Simulation summary

With HSE06, we obtain for CuFeI<sub>4</sub> (copper iron iodide) (space group C2, #5) a computed widest gap near the Fermi level of 1.865 eV, a computed gap between filled and empty levels of 1.865 eV and a largest spin moment on one atom of 3.818 μB. With r2SCAN+SOC, we obtain for Sn substituting for Ti in ZrTi2H4 (space group Fd-3m) (1 in 16) a substitution energy of -0.53 eV.